Relaxed structures from a DFT study of As on Si's site at the Si core of the Lomer edge dislocation in SiC (F-43m)

They can include metastable forms and reference structures, such as a clean host or a free molecule. Learned potentials proposed many of the starting structures, and made any amorphous part.

The defect in the dipole's cell (AsC280Si279, net moment 1 μB), relaxed in r2SCAN:
560
Lattice="15.3561 -15.482 -1.5404 15.3562 15.482 1.5401 0 0 12.3218" pbc="T T T"
Si 15.3 -13.824 -0.002
C 13.909 -12.652 -0.001
C 16.957 -12.728 -0.001
Si 15.744 -9.395 0
Si 18.826 -9.445 -0.001
Si 12.735 -9.316 -0.001
Si 9.729 -9.203 -0.001
C 20.437 -8.365 -0.005
C 14.274 -8.261 0
C 17.313 -8.306 -0.001
C 8.189 -8.19 -0.001
C 11.269 -8.202 -0.001
Si 6.649 -5.156 -0.001
Si 9.725 -5.153 -0.001
Si 12.733 -5.064 -0.001
Si 15.733 -4.988 -0.001
Si 18.823 -4.952 -0.001
Si 21.967 -4.885 -0.001
Si 25.119 -4.883 0
C 8.186 -4.168 -0.002
C 5.173 -4.057 0
C 11.194 -4.048 -0.002
C 14.166 -3.903 -0.001
C 17.219 -3.862 -0.001
C 20.342 -3.795 -0.001
C 26.743 -3.793 0
C 23.542 -3.697 -0.001
Si 7.017 -1.045 0.003
Si 9.334 -1.006 -0.009
Si 4.114 -0.714 0.015
Si 12.211 -0.67 0
Si 1.095 -0.593 0
Si 15.261 -0.582 0
Si 18.362 -0.517 -0.001
Si 28.716 -0.519 0
Si 21.553 -0.366 -0.001
Si 25.529 -0.366 -0.001
C 5.779 0.296 0.053
C 15.058 -14.909 1.54
Si 14.069 -11.563 1.539
Si 17.118 -11.634 1.539
C 18.757 -10.565 1.538
C 15.661 -10.489 1.539
C 12.675 -10.371 1.54
Si 8.189 -7.177 1.539
Si 11.272 -7.181 1.539
Si 14.285 -7.192 1.539
Si 17.325 -7.194 1.539
Si 20.438 -7.212 1.538
Si 23.545 -7.213 1.539
C 6.642 -6.17 1.54
C 9.734 -6.169 1.539
C 12.776 -6.112 1.539
C 15.789 -6.082 1.539
C 18.87 -6.081 1.539
C 21.989 -6.042 1.539
Si 8.188 -3.166 1.538
Si 5.241 -3.019 1.542
Si 11.121 -3.003 1.536
Si 14.044 -2.819 1.54
Si 17.101 -2.76 1.54
Si 20.259 -2.669 1.539
Si 26.824 -2.669 1.54
Si 23.541 -2.541 1.539
C 6.763 -2.049 1.544
C 9.598 -2.03 1.531
C 12.451 -1.754 1.539
C 15.471 -1.671 1.54
C 18.564 -1.613 1.54
C 28.517 -1.615 1.54
C 21.773 -1.482 1.54
C 25.31 -1.482 1.54
Si 6.205 1.42 1.541
Si 10.16 1.439 1.535
Si 3.026 1.586 1.537
Si 13.342 1.599 1.538
Si 16.427 1.662 1.539
Si 19.444 1.758 1.539
Si 27.642 1.758 1.539
Si 22.256 2.086 1.539
Si 24.832 2.086 1.539
C 8.21 2.405 1.524
C 4.766 2.648 1.536
C 11.614 2.661 1.538
C 14.775 2.76 1.539
C 17.823 2.831 1.539
C 20.704 3.05 1.54
C 26.384 3.05 1.539
C 23.544 3.324 1.539
Si 6.631 5.928 1.533
Si 9.779 5.964 1.548
Si 12.917 6.047 1.543
Si 15.992 6.089 1.54
Si 18.999 6.166 1.54
Si 22.005 6.279 1.54
C 8.193 7.105 1.539
C 11.315 7.143 1.547
C 14.427 7.183 1.542
C 17.46 7.221 1.54
C 20.464 7.279 1.54
Si 18.992 10.411 1.54
Si 12.908 10.534 1.541
Si 15.993 10.49 1.541
C 14.509 11.619 1.541
C 17.556 11.569 1.542
C 3.901 -1.781 1.552
Si 15.307 -13.822 3.08
C 13.912 -12.652 3.08
C 16.963 -12.727 3.08
Si 15.745 -9.396 3.08
Si 18.826 -9.447 3.08
Si 12.736 -9.316 3.08
Si 9.729 -9.203 3.08
C 20.433 -8.361 3.08
C 14.275 -8.261 3.08
C 17.313 -8.307 3.08
C 8.189 -8.19 3.08
C 11.27 -8.202 3.079
Si 6.651 -5.156 3.08
Si 9.727 -5.154 3.079
Si 12.733 -5.064 3.079
Si 15.733 -4.988 3.08
Si 18.824 -4.953 3.08
Si 21.966 -4.885 3.08
Si 25.119 -4.883 3.08
C 8.188 -4.168 3.079
C 5.176 -4.059 3.082
C 11.195 -4.048 3.077
C 14.167 -3.904 3.08
C 17.219 -3.863 3.08
C 20.341 -3.795 3.08
C 26.744 -3.793 3.08
C 23.542 -3.697 3.08
Si 7.035 -1.038 3.081
Si 9.337 -1.028 3.078
Si 4.162 -0.687 3.081
Si 12.204 -0.673 3.079
Si 1.114 -0.588 3.08
Si 15.257 -0.582 3.08
Si 18.36 -0.516 3.08
Si 28.724 -0.518 3.08
Si 21.553 -0.366 3.08
Si 25.532 -0.366 3.08
C 5.886 0.371 3.083
C 10.486 0.382 3.079
C 2.788 0.509 3.08
C 13.585 0.517 3.08
C 16.671 0.576 3.08
C 19.765 0.673 3.08
C 27.321 0.673 3.08
C 22.726 1.068 3.08
C 24.361 1.069 3.08
Si 8.194 3.572 3.074
Si 4.904 3.757 3.079
Si 11.478 3.764 3.079
Si 14.616 3.852 3.08
Si 17.663 3.92 3.08
Si 20.612 4.102 3.08
Si 26.477 4.102 3.08
Si 23.545 4.289 3.08
C 6.598 4.773 3.077
C 9.787 4.784 3.079
C 12.979 4.925 3.08
C 16.073 4.995 3.08
C 19.058 5.111 3.08
C 22.016 5.272 3.08
C 25.074 5.273 3.08
Si 11.303 8.283 3.083
Si 14.408 8.291 3.082
Si 17.445 8.288 3.08
Si 20.461 8.3 3.08
C 9.743 9.444 3.08
C 12.867 9.41 3.083
C 15.943 9.4 3.081
C 18.954 9.366 3.081
Si 17.671 12.647 3.086
Si 14.624 12.72 3.081
C 16.251 13.804 3.082
C 15.058 -14.909 4.62
Si 14.069 -11.563 4.62
Si 17.118 -11.634 4.62
C 18.757 -10.565 4.621
C 15.661 -10.489 4.62
C 12.675 -10.371 4.62
Si 8.19 -7.178 4.62
Si 11.272 -7.181 4.62
Si 14.285 -7.191 4.62
Si 17.325 -7.194 4.62
Si 20.438 -7.212 4.621
Si 23.545 -7.213 4.62
C 6.643 -6.171 4.62
C 9.735 -6.169 4.62
C 12.776 -6.111 4.62
C 15.789 -6.082 4.62
C 18.87 -6.081 4.621
C 21.989 -6.042 4.62
Si 8.189 -3.167 4.62
Si 5.248 -3.017 4.62
Si 11.124 -3.007 4.62
Si 14.044 -2.819 4.62
Si 17.101 -2.76 4.62
Si 20.259 -2.67 4.62
Si 26.826 -2.669 4.62
Si 23.542 -2.541 4.62
C 6.768 -2.047 4.62
C 9.603 -2.038 4.62
C 3.922 -1.764 4.62
C 12.449 -1.754 4.62
C 15.47 -1.67 4.62
C 18.563 -1.613 4.62
C 28.522 -1.614 4.62
C 21.773 -1.482 4.62
C 25.312 -1.482 4.62
Si 6.228 1.432 4.62
Si 10.15 1.438 4.62
Si 3.04 1.593 4.62
Si 13.335 1.6 4.62
Si 16.424 1.663 4.62
Si 19.442 1.759 4.62
Si 27.645 1.758 4.62
Si 22.256 2.086 4.62
Si 24.832 2.086 4.62
C 8.193 2.406 4.62
C 4.774 2.651 4.62
C 11.604 2.658 4.62
C 14.77 2.759 4.62
C 17.82 2.831 4.62
C 20.703 3.05 4.62
C 26.385 3.05 4.62
C 23.544 3.323 4.62
Si 6.625 5.937 4.62
Si 9.758 5.942 4.62
Si 12.908 6.041 4.62
Si 15.988 6.087 4.62
Si 18.997 6.165 4.62
Si 22.005 6.278 4.62
C 8.189 7.104 4.62
C 11.303 7.13 4.62
C 14.421 7.179 4.62
C 17.458 7.219 4.62
C 20.464 7.278 4.62
Si 18.994 10.41 4.621
Si 12.91 10.536 4.62
Si 15.994 10.49 4.622
C 14.512 11.621 4.621
C 17.558 11.568 4.624
Si 15.3 -13.824 6.161
C 13.909 -12.652 6.16
C 16.957 -12.728 6.161
Si 15.744 -9.395 6.16
Si 18.826 -9.445 6.16
Si 12.735 -9.315 6.16
Si 9.729 -9.203 6.16
C 20.437 -8.365 6.164
C 14.274 -8.26 6.16
C 17.313 -8.306 6.16
C 8.189 -8.189 6.16
C 11.269 -8.202 6.16
Si 6.651 -5.156 6.16
Si 9.727 -5.154 6.161
Si 12.733 -5.064 6.161
Si 15.733 -4.988 6.16
Si 18.824 -4.953 6.16
Si 21.967 -4.885 6.16
Si 25.12 -4.883 6.159
C 8.189 -4.169 6.161
C 5.176 -4.059 6.159
C 11.195 -4.048 6.162
C 14.167 -3.904 6.16
C 17.219 -3.862 6.16
C 20.342 -3.795 6.16
C 26.745 -3.793 6.159
C 23.543 -3.697 6.16
Si 7.035 -1.038 6.159
Si 9.337 -1.028 6.162
Si 4.162 -0.687 6.159
Si 12.204 -0.673 6.16
Si 1.114 -0.588 6.16
Si 15.257 -0.582 6.16
Si 18.36 -0.516 6.16
Si 28.724 -0.518 6.16
Si 21.553 -0.366 6.16
Si 25.532 -0.366 6.16
C 5.886 0.371 6.157
C 10.486 0.382 6.161
C 2.788 0.509 6.16
C 13.585 0.517 6.16
C 16.671 0.576 6.16
C 19.765 0.673 6.16
C 27.321 0.673 6.16
C 22.726 1.068 6.16
C 24.361 1.069 6.16
Si 8.193 3.572 6.165
Si 4.904 3.757 6.161
Si 11.477 3.764 6.16
Si 14.616 3.852 6.16
Si 17.663 3.92 6.16
Si 20.612 4.102 6.16
Si 26.477 4.102 6.16
Si 23.545 4.289 6.16
C 6.598 4.773 6.163
C 9.787 4.784 6.161
C 12.979 4.924 6.16
C 16.073 4.995 6.16
C 19.058 5.111 6.16
C 22.016 5.272 6.16
C 25.074 5.273 6.16
Si 11.303 8.283 6.156
Si 14.408 8.29 6.159
Si 17.446 8.287 6.16
Si 20.462 8.299 6.16
C 9.743 9.443 6.159
C 12.867 9.41 6.158
C 15.942 9.397 6.159
C 18.954 9.364 6.16
Si 14.629 12.721 6.16
Si 17.682 12.655 6.16
C 16.26 13.808 6.16
C 15.042 -14.912 7.7
Si 14.065 -11.563 7.701
Si 17.107 -11.637 7.702
C 18.752 -10.563 7.701
C 15.656 -10.487 7.7
C 12.673 -10.37 7.7
Si 8.189 -7.177 7.701
Si 11.272 -7.181 7.701
Si 14.285 -7.192 7.7
Si 17.325 -7.194 7.7
Si 20.439 -7.212 7.701
Si 23.548 -7.213 7.7
C 6.642 -6.17 7.701
C 9.734 -6.169 7.701
C 12.776 -6.112 7.701
C 15.788 -6.081 7.7
C 18.87 -6.08 7.7
C 21.991 -6.042 7.7
Si 8.188 -3.166 7.702
Si 5.241 -3.019 7.698
Si 11.121 -3.003 7.704
Si 14.044 -2.819 7.7
Si 17.101 -2.76 7.7
Si 20.259 -2.669 7.7
Si 26.825 -2.669 7.7
Si 23.542 -2.541 7.7
C 6.763 -2.05 7.697
C 9.598 -2.03 7.709
C 3.901 -1.781 7.688
C 12.451 -1.754 7.7
C 15.471 -1.67 7.7
C 18.564 -1.613 7.7
C 28.517 -1.615 7.699
C 21.773 -1.482 7.7
C 25.31 -1.482 7.7
Si 6.205 1.42 7.699
Si 10.16 1.439 7.705
Si 3.026 1.586 7.703
Si 13.342 1.599 7.702
Si 16.427 1.662 7.701
Si 19.444 1.758 7.7
Si 27.642 1.758 7.7
Si 22.256 2.086 7.7
Si 24.832 2.086 7.7
C 8.21 2.405 7.716
C 4.766 2.648 7.704
C 11.614 2.661 7.701
C 14.775 2.76 7.7
C 17.823 2.831 7.7
C 20.704 3.05 7.7
C 26.384 3.05 7.7
C 23.544 3.324 7.7
Si 6.631 5.928 7.707
Si 9.779 5.964 7.691
Si 12.917 6.047 7.697
Si 15.992 6.088 7.7
Si 18.999 6.166 7.7
Si 22.005 6.278 7.7
C 8.193 7.105 7.701
C 11.315 7.143 7.692
C 14.427 7.182 7.698
C 17.46 7.221 7.7
C 20.465 7.279 7.7
Si 18.994 10.409 7.699
Si 12.909 10.534 7.699
Si 15.994 10.489 7.698
C 14.512 11.62 7.699
C 17.558 11.568 7.696
Si 15.281 -13.825 9.241
C 13.895 -12.652 9.241
C 16.917 -12.73 9.241
Si 15.743 -9.395 9.241
Si 18.826 -9.444 9.241
Si 12.735 -9.315 9.241
Si 9.729 -9.203 9.241
C 20.437 -8.364 9.24
C 14.274 -8.261 9.241
C 17.313 -8.306 9.24
C 8.189 -8.189 9.241
C 11.269 -8.202 9.241
Si 6.649 -5.156 9.241
Si 9.725 -5.153 9.241
Si 12.733 -5.064 9.241
Si 15.733 -4.987 9.241
Si 18.824 -4.952 9.24
Si 21.967 -4.885 9.24
Si 25.12 -4.883 9.24
C 8.186 -4.168 9.242
C 5.174 -4.058 9.24
C 11.194 -4.048 9.242
C 14.166 -3.903 9.241
C 17.219 -3.862 9.24
C 20.342 -3.795 9.24
C 26.744 -3.793 9.24
C 23.543 -3.697 9.24
Si 7.017 -1.045 9.238
Si 9.334 -1.007 9.249
Si 4.114 -0.714 9.226
Si 12.211 -0.67 9.24
Si 1.095 -0.593 9.24
Si 15.261 -0.582 9.24
Si 18.362 -0.517 9.24
Si 28.716 -0.52 9.24
Si 21.553 -0.366 9.24
Si 25.529 -0.366 9.24
C 5.78 0.296 9.187
C 10.508 0.387 9.245
C 2.753 0.497 9.239
C 13.598 0.516 9.241
C 16.678 0.575 9.24
C 19.768 0.672 9.24
C 27.314 0.671 9.24
C 22.726 1.069 9.24
C 24.36 1.069 9.24
Si 8.289 3.603 9.235
Si 4.888 3.752 9.241
Si 11.511 3.773 9.24
Si 14.63 3.854 9.241
Si 17.669 3.92 9.241
Si 20.614 4.102 9.241
Si 26.475 4.103 9.241
Si 23.545 4.289 9.241
C 9.834 4.827 9.221
C 13.001 4.934 9.238
C 16.083 4.998 9.24
C 19.062 5.112 9.24
C 22.017 5.273 9.24
C 25.073 5.273 9.24
Si 11.305 8.283 9.238
Si 14.411 8.291 9.239
Si 17.447 8.288 9.24
Si 20.462 8.3 9.24
C 9.745 9.444 9.24
C 12.868 9.41 9.239
C 15.944 9.4 9.239
C 18.955 9.366 9.24
Si 17.671 12.647 9.234
Si 14.624 12.719 9.239
C 16.251 13.804 9.239
C 6.616 4.752 9.257
C 15.042 -14.912 10.781
Si 14.065 -11.563 10.78
Si 17.107 -11.637 10.779
C 18.752 -10.563 10.78
C 15.656 -10.487 10.781
C 12.673 -10.37 10.781
Si 8.188 -7.177 10.781
Si 11.271 -7.181 10.781
Si 14.285 -7.192 10.781
Si 17.325 -7.194 10.781
Si 20.439 -7.212 10.779
Si 23.548 -7.213 10.78
C 6.642 -6.17 10.781
C 9.734 -6.169 10.781
C 12.776 -6.112 10.781
C 15.788 -6.081 10.781
C 18.87 -6.08 10.78
C 21.991 -6.042 10.78
Si 8.184 -3.164 10.781
Si 5.237 -3.018 10.781
Si 11.12 -3.001 10.781
Si 14.044 -2.818 10.781
Si 17.101 -2.76 10.781
Si 20.259 -2.669 10.781
Si 26.823 -2.67 10.781
Si 23.541 -2.541 10.781
C 6.759 -2.046 10.781
C 9.595 -2.03 10.781
C 3.9 -1.776 10.781
C 12.45 -1.753 10.781
C 15.472 -1.671 10.781
C 18.565 -1.613 10.781
C 28.515 -1.616 10.781
C 21.773 -1.482 10.781
C 25.309 -1.483 10.781
As 6.132 1.396 10.781
Si 10.258 1.486 10.781
Si 2.97 1.581 10.781
Si 13.376 1.607 10.781
Si 16.439 1.664 10.781
Si 19.448 1.758 10.781
Si 27.635 1.758 10.781
Si 22.257 2.086 10.781
Si 24.83 2.086 10.781
C 4.618 2.643 10.781
C 8.69 2.613 10.781
C 11.707 2.669 10.781
C 14.805 2.761 10.781
C 17.833 2.831 10.781
C 20.707 3.05 10.781
C 26.379 3.051 10.781
C 23.543 3.324 10.781
Si 6.634 5.931 10.781
Si 9.782 5.961 10.781
Si 12.922 6.047 10.781
Si 15.994 6.089 10.781
Si 19 6.166 10.781
Si 22.005 6.279 10.781
C 8.197 7.106 10.781
C 11.318 7.141 10.781
C 14.429 7.183 10.781
C 17.462 7.222 10.781
C 20.465 7.28 10.781
Si 18.992 10.41 10.78
Si 12.909 10.533 10.78
Si 15.994 10.49 10.78
C 14.51 11.619 10.78
C 17.557 11.569 10.779
C 10.508 0.387 12.316
C 2.753 0.497 12.323
C 13.597 0.516 12.32
C 16.678 0.575 12.321
C 19.768 0.672 12.321
C 27.314 0.671 12.321
C 22.725 1.069 12.321
C 24.36 1.069 12.321
Si 8.289 3.603 12.326
Si 4.888 3.752 12.321
Si 11.511 3.773 12.322
Si 14.63 3.854 12.321
Si 17.669 3.92 12.321
Si 20.614 4.102 12.321
Si 26.475 4.103 12.321
Si 23.545 4.289 12.321
C 6.616 4.752 12.305
C 9.834 4.827 12.341
C 13.001 4.934 12.324
C 16.083 4.998 12.322
C 19.062 5.112 12.321
C 22.017 5.273 12.321
C 25.073 5.273 12.321
Si 11.305 8.284 12.323
Si 14.41 8.292 12.322
Si 17.446 8.288 12.321
Si 20.461 8.3 12.321
C 9.745 9.444 12.321
C 12.868 9.41 12.322
C 15.944 9.4 12.322
C 18.954 9.366 12.321
Si 17.669 12.648 12.321
Si 14.621 12.718 12.321
C 16.246 13.802 12.321
